First-principles data

Calculations on the non-polar Pbcn phase of HfO2 with 37.5% of the cations replaced by Ti (fully relaxed, single Hf20Ti12O64 SQS) with PBEsol (remark: not checked against measurements) yield a calculated band gap (counting any defect levels) of 3.0 eV.
With r²SCAN+rVV10, we obtain for a 3-layer stack of MoS2 in AbA CaC AbA stacking (sites lettered from the bottom, anions in capitals, in an applied vertical field D/ε0, positive upward, atoms held fixed) (remark: not checked against measurements) a calculated band gap at -2 V/nm of 0.968 eV, a calculated band gap at -1 V/nm of 1.112 eV, a calculated band gap at -0.4 V/nm of 1.175 eV, a calculated band gap at 0 V/nm of 1.177 eV, a calculated band gap at 0.4 V/nm of 1.175 eV and a calculated band gap at 1 V/nm of 1.112 eV.
With CCSD(T)//ωB97X-D3(BJ), we obtain for the unimolecular decomposition of RuBr2(CO)(g) to RuBr(CO)(g) and Br(g) (remark: not checked against measurements; a ground state's spin is unsure) a bond dissociation energy at 0 K of 2.85 eV.
With HSE06, we obtain for an O vacancy in a stack of orthorhombic Hf0.5Zr0.5O2 between TiN(111) electrodes (in orthorhombic Hf0.5Zr0.5O2, 3.6 Å from the outermost electrode plane at interface 2, site coordinated by 2 Hf and 1 Zr, 6.3×10¹³ cm⁻²) (remark: one site in one model; includes a false magnetism of the electrode; only its sign was checked against measurements) a shift of the electron barrier (positive if the effective work function rises) of 0.04 eV.
With HSE06 (relaxed in HSE06), we obtain for F interstitial in amorphous In-Ga-Zn-O (In:Ga:Zn = 1:1:2) (EF = E_CBM, μ = ½E(F2)) (remark: a learned potential made the glass; not checked against measurements) a standard deviation over sites of the formation energy (charge -1) of 0.34 eV.
With HSE06 ΔSCF on r²SCAN+rVV10 geometries, we obtain for a surface Al atom (bonded to F and 4 O, and to N of the adsorbate; 1.7 Å below the adsorbate-free surface's top heavy atom) beside intact adsorbed pyridine on amorphous Al2O3 with a surface fluorine density of 7.2 nm⁻² (areal coverage of 0.90 per square nanometer) (remark: its lab check passed, but had no case like this; one small patch, and a learned potential made the glass; the surface is metastable, as it has a lower form) a core-level Al 2p3/2 binding-energy shift (relative to the substrate's own line) of 0.32 eV.
Calculations on interstitial O near the interface of SiO2 on Si3N4 (2.9 Å into the amorphous Si3N4 from interface 1, bonded to 2 Si at charge +1, bonded to 2 Si at charge -2) with HISS (remark: one site in one model; includes a wider rearrangement of the stack; the same calculation in HSE06 missed its lab check) yield a transition level above valence band of amorphous Si3N4 (0/-2) of 3.58 eV.
With transition-state theory on r²SCAN+rVV10, we obtain for the reaction Ru(tmm)(CO)3 → Ru(tmm)(CO)2* + CO (Ru(tmm)(CO)3 = tricarbonyl(trimethylenemethane)ruthenium) at a full inhibitor layer of ethanol (bound by EtOH + OH* → C2H5O* + H2O; 5.6 per nm²), less one molecule per cell, on Cu2O(100) slab with 5.6 bridge-bonded OH per nm² (native Cu oxide model) (A = 1.43 nm², P = 10 Pa) (remark: not checked against measurements; with estimated vibrations) a Arrhenius activation energy of the reaction from the adsorbed state (250 °C) of 2.27 eV, a log10 of the prefactor of the reaction from the adsorbed state in s⁻¹ (250 °C) of 12.4, a log10 of the rate constant of the reaction from the adsorbed state in s⁻¹ (250 °C) of -9.5, a log10 of the reverse rate constant in s⁻¹ (250 °C) of 1.0, a Arrhenius activation energy of desorption of the gaseous product (250 °C) of 1.33 eV and a log10 of the prefactor of desorption of the gaseous product in s⁻¹ (250 °C) of 15.8.
With r²SCAN, we obtain for an O atom (bonded to 1 In, 1 Ga and 1 Zn; 3.05 Å from the defect) at interstitial H (charge -1; as a hydroxyl; nearest metals Ga at 2.4 Å, Zn at 2.5 Å, Ga at 3.1 Å, Ga at 3.6 Å and Zn at 3.6 Å) in InGaZnO4 (amorphous, low density, 5.24 g/cm³) (remark: such values missed their lab check; a learned potential made the glass; it may ionize in a larger cell; metals trap two of the electrons, and in HSE06 such forms are almost never as stable as charge +1; includes a lasting rearrangement of the glass) a quadrupole coupling C_Q of ¹⁷O of 5.58 MHz and a field-gradient asymmetry η of 0.28.
Calculations on the reaction N-H* + Ru(EtCp)2 → N-Ru(EtCp)* + EtCpH (Ru(EtCp)2 = bis(ethylcyclopentadienyl)ruthenium) on TiN(111), with a full layer of NH in the places of the next N (0.93 nm² cell, gas at 10 Pa) with transition-state theory on rev-vdW-DF2//r²SCAN+rVV10 (remark: this method missed its lab check on sticking probabilities; a structure isn't fully relaxed; crowded by its periodic images; the path was followed in a higher electronic state) yield a Arrhenius activation energy of the reaction from the adsorbed state (250 °C) of 2.99 eV, a log10 of the rate constant of the reaction from the adsorbed state in s⁻¹ (250 °C) of -15.1, a log10 of the reverse rate constant in s⁻¹ (250 °C) of 3.1 and a log10 of the reaction probability per collision (250 °C) of -25.1.
Calculations on ZrO2 with the monoclinic P21/c structure, Ca acceptors on 3.12% of the cation sublattice, O-site vacancies (1.56%) providing charge compensation (+1% biaxial strain relative to the polar phase's (001) plane, lowest-energy orientation for this phase, one Zr31CaO63 SQS cell) with LDA (remark: not checked against measurements) yield an energy relative to the polar Pca21 film of -35.6 meV per formula unit.
With harmonic transition-state theory on r²SCAN+rVV10//rev-vdW-DF2, we obtain for scission of SiHI3* into SiHI2* and I* on the (011) face of IrSi terminated by Si (axes b < a < c) (remark: the same calculation in rev-vdW-DF2 missed its lab check on barriers; it probably has a faster way to split; a reactant or product has no intact minimum) a log10 of the backward rate constant in s⁻¹ (300 °C, per site at unit coverages) of -9.5.
Calculations on an O atom (neighbours Ga at 1.82 Å (which has 4 O), Zn at 1.89 Å (4 O), Zn at 1.90 Å (4 O); 2.8 Å from the defect) at an O vacancy (charge +1; the missing O was bonded to 2 Ga and 2 Zn; nearest metals Zn at 1.6 Å, Ga at 1.8 Å, Ga at 2.3 Å, Zn at 2.4 Å and Ga at 3.4 Å) in amorphous multicomponent oxide with In, Ga and Zn cations in a mole ratio of 1:3:2 with r²SCAN (remark: a learned potential made the glass; this form is never the stable one in HSE06) yield a net s spin on the atom (in its PAW sphere) of 0.005 electrons and a net p spin on the atom (in its PAW sphere) of 0.056 electrons.
Calculations on Al substituting for Sc at the Σ5 (310)[001] symmetric tilt grain boundary in L12 Al3Sc (one antisite atom per 1.06 nm²) with PBEsol (remark: not checked against measurements) yield a Rice-Wang change in the work of separation per antisite atom (negative if embrittling) (antisite atom at its most stable site on either fracture surface) of -0.53 eV.
With r²SCAN, we obtain for an In atom (bonded to 6 O at 2.07 to 2.38 Å) in amorphous multicomponent oxide with In, Ga and Zn cations in a mole ratio of 4:1:1 (pristine, quenched model 3) (remark: such values missed their lab check, which had only other elements; a learned potential made the glass) a quadrupole coupling C_Q of ¹¹⁵In of 205 MHz and a field-gradient asymmetry η of 0.85.
Calculations on the aqueous cleavage of the Si-N bond of Si(OSiH3)2(OH)-NHSiH3 (a cluster model of silicon oxynitride) by HF2⁻ (3 further explicit waters, etchant at 1 mol/L, associative path) with LC-ωPBE-D3(BJ)/SMD//B3LYP-D4 (remark: this method missed its lab check) yield a Gibbs energy of the reactant complex relative to the separated reactants (25 °C) of 21.5 kJ/mol, a Gibbs energy of the first transition state relative to the separated reactants (Si-F forms, 25 °C) of 64.2 kJ/mol, a Gibbs energy of the intermediate relative to the separated reactants (adduct, 25 °C) of 13.2 kJ/mol, a Gibbs energy of the second transition state relative to the separated reactants (Si-N breaks, 25 °C) of 20.1 kJ/mol and a Gibbs energy of the product complex relative to the separated reactants (25 °C) of -5.9 kJ/mol.
Calculations on the reaction [C4H9S]* + HfCl4 → Cl* + [C4H9S]HfCl3 at a full inhibitor layer of butanethiol (bound by BuSH + OH* → C4H9S* + H2O; 3.3 per nm²) on OH-terminated amorphous HfO2 (6.7 OH nm⁻²) (A = 1.19 nm², P = 10 Pa) with transition-state theory on ωB97M-V//r²SCAN+rVV10 (remark: not checked against measurements; from a constrained structure, not a true saddle; one patch of a glass that a learned potential made; the products lie above the transition state; with estimated vibrations) yield a log10 of the net rate per site in s⁻¹, ignoring competing reactions (150 °C) of -4.3, a log10 of the net rate per site in s⁻¹, ignoring competing reactions (250 °C) of 0.4 and a log10 of the net rate per site in s⁻¹, ignoring competing reactions (350 °C) of 2.7.
With optB88-vdW//r²SCAN+rVV10, we obtain for an inhibitor layer of phenol (bound by phenol → C6H5O* + ½ H2) on clean W(110) (lateral cell area: 1.48 nm²) (remark: r2SCAN+rVV10 missed its lab check on layers' densities and losses) a saturation coverage (until sites run out or further molecules gain over 2.0 eV less than the first) of 3.4 molecules per nm².
With r²SCAN, we obtain for an interstitial O2 molecule in amorphous In-Ga-Zn oxide (In:Ga:Zn = 1:3:6) (mean over sites beside voids) (remark: a learned potential made the glass; not checked against measurements, and a related check on crystals missed) an effective correlation energy U of 0.01 eV.
With ωB97X-D3(BJ), we obtain for gaseous SnCl2(OiPr) (name: dichloro(isopropoxo)tin) a shortest Sn-Cl distance (center to ligand) of 2.321 Å, a longest Sn-Cl distance (center to ligand) of 2.336 Å, a Sn-O distance of 1.953 Å, a Cl-Sn-Cl angle of 108 degrees, a smallest Cl-Sn-O angle of 104 degrees and a largest Cl-Sn-O angle of 106 degrees.
Calculations on the (Cu(i) + Ge(Si)) complex in elemental silicon-I (charge +1, atom: Ge with 4 Si at 2.39 to 2.44 Å and 1 Cu at 2.78 Å, part of the defect) with PBEsol ΔSCF on r²SCAN geometries (remark: such values missed their lab check; one k-point can split like atoms by about 0.3 eV) yield a core-level Ge 2p binding-energy shift (relative to Ge on Si's site at charge 0) of 0.39 eV.
With r²SCAN+rVV10, we obtain for the 180° DW on (010) in o-ZrO2 (Pca21) (with the tetragonal pattern reversed and the polar layers shifted by half a cell, strained across the polar axis by 0% along a and +3% along b) (remark: not checked against measurements) a calculated band gap (of a single domain, on the supercell's k-mesh) of 4.3 eV, a calculated band gap (with the walls, on the supercell's k-mesh) of 4.1 eV, a valence band edge relative to a single domain's of 0.05 eV and a conduction band edge relative to a single domain's of -0.12 eV.
With PBEsol, we obtain for a 5-atom Re cluster on graphene (lowest form found, unreacted with the surface) (remark: the same calculation in r2SCAN+rVV10 missed its lab check) a binding energy per atom against isolated adatoms (positive if bound) of 4.83 eV, an energy to detach one atom as an isolated adatom of 6.26 eV, an energy per atom relative to the bulk metal of 3.87 eV, a binding energy per atom against free atoms (positive if bound) of 4.92 eV and an energy to split into adsorbed clusters of 3 and 2 atoms of 5.82 eV.
Calculations on the reaction SiH4(g) → SiH3* + H* (dissociative adsorption; SiH3 goes to the C atom and H to the Si atom) at an atom of a step's edge and a top atom bonded to it (bare Si and bare C) on otherwise H-terminated 4H-SiC(000-1) with bilayer steps (2.62 nm² slab cell) with ωB97M-V//r²SCAN+rVV10 (remark: not checked against measurements) yield an adsorption energy before reaction (negative if bound) of -0.40 eV and a reaction energy (from the separated reactants to the product) of -3.26 eV.
Calculations on TaNiTe2 in #53 (r2SCAN-optimized geometry, lattice parameters a > b > c) with r²SCAN + spin-orbit coupling + Boltzmann transport with a constant relaxation time (remark: the same calculation in r2SCAN missed its lab check on Hall coefficients for a constant mean free path; without dispersion, so weakly bound layers or chains may lie too far apart; so anisotropic that a polycrystal's value can lie far from the mean) yield an ordinary weak-field Hall coefficient at 295 K (negative if electron-like) (field along a) of -6.70 ×10⁻¹⁰ m³/C, an ordinary weak-field Hall coefficient at 295 K (negative if electron-like) (field along b) of -1.40 ×10⁻¹⁰ m³/C, an ordinary weak-field Hall coefficient at 295 K (negative if electron-like) (field along c) of -14.3 ×10⁻¹⁰ m³/C and an ordinary weak-field Hall coefficient at 295 K (negative if electron-like) (averaged over directions) of -7.46 ×10⁻¹⁰ m³/C.
With rev-vdW-DF2, we obtain for CH3CHCHCH2 on Ru(10-11) a shortest bond from adsorbate C to surface Ru of 2.13 Å, a shortest bond from adsorbate H to surface Ru of 1.90 Å, a longest C-H bond length within the adsorbate of 1.17 Å and a longest C-C bond length within the adsorbate of 1.52 Å.
Calculations on an extra Cu atom in amorphous SiOₓ with x = 1.75 (charge: +1, configurational average over supercells) with r²SCAN+rVV10 on r²SCAN geometries (remark: not checked against measurements; the glass is a bond-switching model) yield a barrier to migrate 10 Å from its lowest site of 0.83 eV.
With r²SCAN, we obtain for LuPd2Si2 in I4/mmm (r2SCAN structure) a mean Fermi velocity of 7.08 ×10⁵ m/s.
Calculations on the etch step (*O)3SnF + HF(g) → (*O)2SnF2···*OH (HF adding across the Sn-O back bond; Sn in place of the reacting Si atom) on α-cristobalite SiO2(101) at a single-silanol coverage of 4.9 groups/nm² (periodic slab with a lateral area of 1.63 nm²) with HSE06-D3(BJ)//r²SCAN+rVV10 with a ωB97M-V cluster correction (remark: not checked against measurements) yield a reaction energy (from the separated reactants to the product) of -0.78 eV.
Calculations on gaseous Sc(NCO)2 (name: bis(isocyanato)scandium) with ωB97M-V//ωB97X-D3(BJ) (remark: not checked against measurements) yield an adiabatic electron affinity of 1.65 eV.
With ωB97M-V/SMD//B3LYP-D4, we obtain for the aqueous cleavage of the Si-Si bond of SiF-Si under the dimer of a nine-atom cage cut from Si(100) and capped with H (a cluster model of silicon) by water (3 further explicit waters, in pure water, direct path with no adduct) (remark: this method missed its lab check; a structure keeps a stray imaginary mode; the vibrations don't confirm a saddle; a lower path may exist) a Gibbs energy barrier at 25 °C (largest rise from the reactants or any minimum reached first) of 95.8 kJ/mol and a log10 of the Eyring rate per bond in s⁻¹ (25 °C, in pure water) of -4.0.
With PBE0-D3(BJ) on r²SCAN+rVV10 geometries, we obtain for one Ar atom in amorphous SiOCN containing 11 atomic percent hydrogen (modeled as Si40O40N18C10H14) (single-cell bottleneck in a ring containing 7 silicon, 2 nitrogen and 5 oxygen atoms, center-to-nearest-atom distance 1.81 Å in the pristine glass, closest approach 2.50 Å between Ar and O) (remark: not checked against measurements; the glass is a bond-switching model) a barrier to permeation (highest point of the easiest path through the glass, relative to the free gas) of 2.65 eV and a barrier to diffusion (highest point of the easiest path through the glass, relative to the lowest site) of 2.93 eV.